perovskite-phase SrTiO3 with Mg occupying 1 of the Sr sites in 4 formula units, stress-free, space group Pm, pseudocubic axes a ≤ b ≤ c
functional: LDA
remark: not checked against measurements; omits the quantum motion that keeps real SrTiO3 non-polar; includes local shifts around the defects
avg. Ti polar shift ∥ a: 0.065 angstrom
average Ti polar off-centering along b: 0.000 angstrom
c component of the average Ti polar displacement: 0.182 angstrom

SrTiO3 in the perovskite structure with 4 La and 4 Al substituting for Sr and Ti, respectively, per 8 f.u., one quasi-random cell, stress-free, space group Cc, pseudocubic axes a ≤ b ≤ c
functional: r2SCAN+rVV10
remark: not checked against measurements; omits the quantum motion that keeps real SrTiO3 non-polar; includes local shifts around the defects
avg. Ti polar shift ∥ a: 0.008 angstrom
average Ti polar off-centering along b: 0.017 angstrom
c component of the average Ti polar displacement: 0.017 angstrom
ionic polarisation using formal charges: 1.2 μC/cm2

RP-type layered perovskite Sr5Ti4O13, (001) film at +2% biaxial strain, space group Cmc21, the ideal Ruddlesden-Popper cell's axes a ≤ b
functional: GGA-PBEsol
remark: not checked against measurements
avg. Ti polar shift ∥ a: 0.100 angstrom
average Ti polar off-centering along b: 0.100 angstrom
c component of the average Ti polar displacement: 0.000 angstrom

(Al, F) co-doped rutile TiO2 with 1 Al replacing Ti and 1 F replacing O in 8 formula units, lowest arrangement found, (110) film at -2% biaxial strain, space group Cm, the ideal rutile cell's axes a ≤ b
functional: r2SCAN+rVV10
remark: not checked against measurements; undoped rutile TiO2 comes out much too soft; includes local shifts around the defects
avg. Ti polar shift ∥ a: 0.029 angstrom
average Ti polar off-centering along b: 0.029 angstrom
c component of the average Ti polar displacement: 0.053 angstrom